First-principles data

gaseous Si(OH)(OtBu)⁺, doublet, cation of: (tert-butoxo)(hydroxo)silicon
functional: ωB97X-D3(BJ)
shortest centre–ligand Si–O bond distance: 1.559 Å
maximum Si–O distance (central atom to ligand): 1.589 Å
O–Si–O angle: 116 degrees

gaseous Si(OH)(OEt)⁺, doublet, cation of: ethoxo(hydroxo)silicon
functional: ωB97X-D3(BJ)
shortest centre–ligand Si–O bond distance: 1.562 Å
maximum Si–O distance (central atom to ligand): 1.586 Å
O–Si–O angle: 116 degrees